Computed values

TaWS4 (space group Cm, monoclinic), two-dimensional structure, 2-layer-thick film by DFT (LDA) → work function 6.15 eV
4H-Ag(0001) surface, 11.7 Å thick film by revPBE → work function 4.25 eV; vs lab value: Ag (phase not stated): work function 4.3 eV (in vacuum)
W3Ge2Si4 (space group C2/m), (100) surface, 16.0 Å film by DFT-PBEsol → work function 4.53 eV
Bi3Se2S(11-20) surface (space group P-3m1, trigonal), 6.8 Å thick film by DFT-PBEsol → work function 4.26 eV